Task: estimate the r²SCAN with semicore states result for an O atom (bonded to 1 Ga and 2 Zn at 1.82 to 1.89 Å) in Ga-Zn-O in the amorphous phase (Ga:Zn at. ratio 1:5) (defect-free, quenched sample 6) (remark: such values missed their lab check; a learned potential made the glass).
Answer: NQCC C_Q for ¹⁷O 3.41 MHz

Task: estimate the r²SCAN result for an O atom (bonded to 3 In; 3.30 Å from the defect) at an O vacancy (charge 0; the missing O was bonded to 1 In and 2 Ga; nearest metals In at 1.4 Å, Ga at 1.8 Å, Ga at 2.3 Å, In at 3.5 Å and In at 3.5 Å) in amorphous phase of In-Ga-Zn-O with 3:1:1 cation stoichiometry (remark: not checked against measurements; a learned potential made the glass; it may ionize in a larger cell; with the core hole its sign may differ).
Answer: initial-state oxygen 1s core-electron binding energy minus its mean value in the film without defects -0.30 eV and O 1s binding energy shift in the initial-state approximation, relative to the same atom without the defect -0.10 eV

Q: What does LAK on r²SCAN geometries give for ZnO in the P63mc structure containing 8.8×10²⁰ cerium impurities per cubic centimeter on 2.08% of the zinc lattice positions (periodic array of neutral dopants, at the undoped r2SCAN lattice, site symmetry m, no spin-orbit coupling) (remark: not checked against measurements; another form is close in energy, and other methods may prefer it; the relaxation didn't fully converge)?
A: The mean energy of the minority-spin Ce f level in the conduction band (above the valence band edge) is 4.78 eV, the bottom of the minority-spin Ce f level in the conduction band (above the valence band edge) is 4.24 eV, the top of the minority-spin Ce f level in the conduction band (above the valence band edge) is 5.66 eV, the filling of the minority-spin Ce f level in the conduction band is 0.0 % and the share on Ce of the minority-spin Ce f level in the conduction band is 79 %.

Task: estimate the r²SCAN result for substitutional W on the Al sublattice at the Σ5 (310)/[001] STGB in θ-CuAl$_2$ (substituting on the most open Al site, one solute atom per 0.91 nm²) (remark: not checked against measurements).
Answer: solute binding energy relative to a substitutional site in bulk CuAl$_2$, negative if bound -0.21 eV

Q: What does transition-state theory with Eckart tunneling on ωB97M-V//ωB97X-D3(BJ) give for the protonolysis reaction Mo(CH$_3$O)Cl$_3$(g) + CH$_3$OH(g) → Mo(CH$_3$O)$_2$Cl$_2$(g) + HCl(g) (remark: this method missed its lab check on rates; overstated, as the saddle lies below the reactants)?
A: The log10 per-collision reaction probability (HPL, 100 °C) is -3.8, the log10 per-collision reaction probability (HPL, 200 °C) is -4.2, the log10 per-collision reaction probability (HPL, 300 °C) is -4.4 and the log10 per-collision reaction probability (HPL, 400 °C) is -4.5.

Q: What does r²SCAN with a full core hole give for an O atom (neighbours In at 2.13 Å (which has 4 O), In at 2.21 Å (5 O), In at 2.38 Å (6 O), In at 2.40 Å (5 O); 2.5 Å from the defect) at an O vacancy (charge +2; the missing O was bonded to 4 In; nearest metals In at 2.3 Å, In at 2.5 Å, In at 2.5 Å, In at 3.1 Å and In at 3.6 Å) in amorphous phase of In-Ga-Zn-O with 10:1:1 cation stoichiometry (remark: such values missed their lab check; a learned potential made the glass)?
A: The O K-edge onset energy relative to that of the same atom in the defect-free cell is -0.09 eV and the shift of the intensity-weighted mean energy of the O K-edge absorption vs. the same atom with the defect absent is -0.31 eV.

Q: What does ωB97M-V//r²SCAN+rVV10 give for the reaction Zr(THF)* + 4 F* → ZrF4(THF)(g) at the added Zr atom (originally bonded to 6 F) on β-ZrF4(100) with one added ZrF4 unit (1.54 nm² cell) (remark: not checked against measurements)?
A: The E$_{des}$ of the etch product is 2.55 eV.

Task: estimate the PBEsol on HSE06 geometries result for a Si dangling bond (backed by three Si) with added F (charge 0; 0.1 Å into the amorphous HfO2 from the interface; nearest its centre are F at 0.8 Å, Si at 0.8 Å and Si at 2.7 Å) in a stack of HfO2 on Si(001) (remark: atoms' shifts narrowly missed their lab check; one small model of the interface).
Answer: initial-state Hf 4f binding energy shift due to the defect, for a single atom 3.7 Å from the defect centre 0.03 eV, initial-state O 1s binding energy shift due to the defect, for a single atom 3.7 Å from the defect centre -0.01 eV, initial-state Si 2p binding energy shift due to the defect, for a single atom 3.8 Å from the defect centre 0.04 eV, defect-induced Si 2p core-level binding energy shift (initial-state approximation, mean of 2 atoms at 4.0 Å from the defect centre) 0.03 eV, initial-state Si 2p binding energy shift due to the defect, for a single atom 4.1 Å from the defect centre 0.07 eV and initial-state O 1s binding energy shift due to the defect, for a single atom 4.1 Å from the defect centre -0.02 eV